We ran r2SCAN+rVV10 on TaS3 [P2_1/m] and found that its spin polarization of the current (negative for minority spin) is 0.00 %, its rms electron velocity at the Fermi level is 9.32 10⁵ m/s, its smallest unscreened plasma frequency for any polarisation direction is 1.30 eV, its ρλ is 19.4 10⁻¹⁶ Ω m², its resistivity–mean free path product along the most favorable axis is 9.2 10⁻¹⁶ Ω m² and its ρλ along the worst axis is 128.9 10⁻¹⁶ Ω m².

We ran r2SCAN on Ag3Au3In [R3] and found that its spin polarization of the current (negative for minority spin) is 0.00 %, its smallest unscreened plasma frequency for any polarisation direction is 7.21 eV, its largest plasma energy ħω_p along any direction is 7.78 eV, its ρλ is 10.4 10⁻¹⁶ Ω m², its resistivity–mean free path product along the most favorable axis is 10.0 10⁻¹⁶ Ω m² and its ρλ along the worst axis is 11.4 10⁻¹⁶ Ω m².

When SnSb4As3 [P-3m1] is calculated with r2SCAN, the spin polarization of the current (negative for minority spin) is 0.00 %, the smallest unscreened plasma frequency for any polarisation direction is 1.76 eV, the largest plasma energy ħω_p along any direction is 1.85 eV, the ρλ is 94.7 10⁻¹⁶ Ω m², the resistivity–mean free path product along the most favorable axis is 89.7 10⁻¹⁶ Ω m² and the ρλ along the worst axis is 97.4 10⁻¹⁶ Ω m².

When Cu2Te [C2/m] is calculated with r2SCAN, the spin polarization of the current (negative for minority spin) is 0.00 %, the smallest unscreened plasma frequency for any polarisation direction is 1.60 eV, the largest plasma energy ħω_p along any direction is 4.21 eV, the ρλ is 29.7 10⁻¹⁶ Ω m², the resistivity–mean free path product along the most favorable axis is 17.7 10⁻¹⁶ Ω m² and the ρλ along the worst axis is 101.5 10⁻¹⁶ Ω m².

When Co3GeSi5 [P3m1] is calculated with r2SCAN, the spin polarization of the current (negative for minority spin) is 0.00 %.

We ran r2SCAN+rVV10 on In4Sn [I4/m] and found that its spin polarization of the current (negative for minority spin) is 0.00 %, its rms electron velocity at the Fermi level is 14.57 10⁵ m/s, its smallest unscreened plasma frequency for any polarisation direction is 9.08 eV, its ρλ is 7.8 10⁻¹⁶ Ω m², its resistivity–mean free path product along the most favorable axis is 7.4 10⁻¹⁶ Ω m² and its ρλ along the worst axis is 8.9 10⁻¹⁶ Ω m².

When YHf [P4/nmm] is calculated with r2SCAN+D4, the spin polarization of the current (negative for minority spin) is 0.00 %, the rms electron velocity at the Fermi level is 2.82 10⁵ m/s, the plasma frequency for light polarized along a is 3.45 eV, the unscreened plasma frequency along b is 3.45 eV, the c-axis plasma frequency is 3.32 eV and the smallest unscreened plasma frequency for any polarisation direction is 3.32 eV.

When BiGa2O6 [P42/mnm] is calculated with r2SCAN, the spin polarization of the current (negative for minority spin) is -99 %, the smallest unscreened plasma frequency for any polarisation direction is 0.68 eV, the largest plasma energy ħω_p along any direction is 1.37 eV, the ρλ is 44.0 10⁻¹⁶ Ω m², the resistivity–mean free path product along the most favorable axis is 34.0 10⁻¹⁶ Ω m² and the ρλ along the worst axis is 106.7 10⁻¹⁶ Ω m².

When Hf3V [Cmcm] is calculated with r2SCAN, the spin polarization of the current (negative for minority spin) is 0.00 %, the smallest unscreened plasma frequency for any polarisation direction is 1.62 eV, the largest plasma energy ħω_p along any direction is 2.40 eV, the ρλ is 30.6 10⁻¹⁶ Ω m², the resistivity–mean free path product along the most favorable axis is 24.1 10⁻¹⁶ Ω m² and the ρλ along the worst axis is 50.4 10⁻¹⁶ Ω m².

When Bi2As [Imma] is calculated with r2SCAN+rVV10, the spin polarization of the current (negative for minority spin) is 0.00 %, the rms electron velocity at the Fermi level is 9.02 10⁵ m/s, the smallest unscreened plasma frequency for any polarisation direction is 2.20 eV, the ρλ is 46.4 10⁻¹⁶ Ω m², the resistivity–mean free path product along the most favorable axis is 26.5 10⁻¹⁶ Ω m² and the ρλ along the worst axis is 77.2 10⁻¹⁶ Ω m².

We ran r2SCAN+rVV10 on NaSn2S4 [Fd-3m] and found that its spin polarization of the current (negative for minority spin) is 0.00 %, its rms electron velocity at the Fermi level is 3.93 10⁵ m/s, its smallest unscreened plasma frequency for any polarisation direction is 2.88 eV, its ρλ is 24.2 10⁻¹⁶ Ω m², its resistivity–mean free path product along the most favorable axis is 24.2 10⁻¹⁶ Ω m² and its ρλ along the worst axis is 24.2 10⁻¹⁶ Ω m².

We ran r2SCAN on ordered Hf0.75Zr0.25N [P6_3/mmc] and found that its spin polarization of the current (negative for minority spin) is 0.00 %, its smallest unscreened plasma frequency for any polarisation direction is 3.80 eV, its largest plasma energy ħω_p along any direction is 4.24 eV, its ρλ is 20.3 10⁻¹⁶ Ω m², its resistivity–mean free path product along the most favorable axis is 19.6 10⁻¹⁶ Ω m² and its ρλ along the worst axis is 20.6 10⁻¹⁶ Ω m².

We ran r2SCAN on YScTi [P6_3/mmc] and found that its spin polarization of the current (negative for minority spin) is 0.00 %, its smallest unscreened plasma frequency for any polarisation direction is 0.89 eV, its largest plasma energy ħω_p along any direction is 1.92 eV, its ρλ is 33.0 10⁻¹⁶ Ω m², its resistivity–mean free path product along the most favorable axis is 24.7 10⁻¹⁶ Ω m² and its ρλ along the worst axis is 101.1 10⁻¹⁶ Ω m².

When InBi [P4/nmm] is calculated with r2SCAN+rVV10, the spin polarization of the current (negative for minority spin) is 0.00 %, the rms electron velocity at the Fermi level is 7.94 10⁵ m/s, the smallest unscreened plasma frequency for any polarisation direction is 2.93 eV, the ρλ is 32.4 10⁻¹⁶ Ω m², the resistivity–mean free path product along the most favorable axis is 29.3 10⁻¹⁶ Ω m² and the ρλ along the worst axis is 40.8 10⁻¹⁶ Ω m².

When Tm26S33 [Cm] is calculated with r2SCAN, the spin polarization of the current (negative for minority spin) is 0.00 %, the smallest unscreened plasma frequency for any polarisation direction is 0.47 eV, the largest plasma energy ħω_p along any direction is 2.99 eV, the ρλ is 37.9 10⁻¹⁶ Ω m², the resistivity–mean free path product along the most favorable axis is 25.2 10⁻¹⁶ Ω m² and the ρλ along the worst axis is 659.4 10⁻¹⁶ Ω m².

When In4Se3S2 [C2/m] is calculated with r2SCAN+rVV10, the spin polarization of the current (negative for minority spin) is 0.00 %, the rms electron velocity at the Fermi level is 7.65 10⁵ m/s, the smallest unscreened plasma frequency for any polarisation direction is 2.45 eV, the ρλ is 28.4 10⁻¹⁶ Ω m², the resistivity–mean free path product along the most favorable axis is 18.4 10⁻¹⁶ Ω m² and the ρλ along the worst axis is 60.2 10⁻¹⁶ Ω m².